First-principles data

[PBEsol + Landauer transport] B at the Σ3(110) twist GB in bcc Mo, at interstitial sites, 1.19 atoms nm⁻² of solute (remark: the same calculation in r2SCAN missed its lab check on pure metals' clean boundaries; may not be converged): increase in resistance-area product over the clean boundary = 0.016 fΩ m², specific resistance = 0.757 fΩ m², mean reflection coefficient for electrons = 47.5 %, Landauer conductance divided by cross-sectional area = 0.6279 ×10¹⁵ S/m²
[r2SCAN + Landauer transport] C interstitial at the asymmetric 22° (10 -9 -1 7)/(5 -11 6 7) grain boundary in hcp Ru, number 53 of 101 candidate sites, most stable first, ranked by a machine-learned force field, solute areal density 0.84 nm⁻² (remark: this method missed its lab check on pure metals' clean boundaries): increase in resistance-area product over the clean boundary = 0.041 fΩ m², specific resistance = 0.703 fΩ m², 1 − T̄ for electrons incident from the (10 -9 -1 7) grain (T̄ = mean transmission probability) = 52.2 %, 1 − T̄ for electrons incident from the (5 -11 6 7) grain (T̄ = mean transmission probability) = 53.3 %, Landauer conductance divided by cross-sectional area = 0.7505 ×10¹⁵ S/m²
[r2SCAN + Landauer transport] Ru at the Σ11 (113)[1-10] symmetric tilt grain boundary in fcc Cu, substituting for Cu, 1.18 solute atoms per nm² (remark: this method missed its lab check on pure metals' clean boundaries; the solute hardly binds there; the solute's site lies off the boundary plane; may not be converged): increase in resistance-area product over the clean boundary = 0.165 fΩ m², specific resistance = 0.230 fΩ m², mean reflection coefficient for electrons = 20.7 %, Landauer conductance divided by cross-sectional area = 0.8995 ×10¹⁵ S/m²